An In atom (bonded to 5 O; 3.68 Å from the defect) at interstitial H (charge -1; as H on metal; nearest metals Zn at 1.8 Å, In at 1.9 Å, Zn at 2.5 Å, Ga at 2.8 Å and In at 3.1 Å) in low-density a-InGaZnO₄ model with ρ = 5.53 g·cm⁻³ was studied in LAK on r2SCAN geometries (remark: such values missed their lab check, which had only other elements; a learned potential made the glass; usually not the lowest form at this charge; the sign means little, as η is near 1), where its ¹¹⁵In C_Q equals -119 MHz.